Computed values

Q: What does PBEsol give for HfNb₂O₇ (Pa3̄)?
A: The low-frequency dielectric constant is 10.9.

Q: What does PBEsol give for KBaV₂O₆ (Fm3̄m)?
A: The density of states within about 0.2 eV of the Fermi energy is 0.215 states/eV per atom, the VRH shear modulus G is 126.2 GPa, the isotropic Young's modulus in the Voigt–Reuss–Hill (VRH) scheme is 310.8 GPa, the elastic constant C11 is 344.6 GPa, the elastic constant C12 is 117.3 GPa and the elastic constant C44 is 135.2 GPa.

Q: What does HSE06+D3 give for GeBr₄ (I4̄2m)?
A: The calculated density is 3.341 g/cc, the avg. NN distance rNN is 2.277 Å, the lattice parameter along the a axis is 5.987 Å, the lattice constant c is 10.88 Å and the ⟨dNN⟩ (Ge site, 4-fold coordination) is 2.277 Å.

Q: What does r²SCAN give for YScPdCu (Amm2)?
A: The resistivity ρ at 300 K is 28.6 uOhm cm.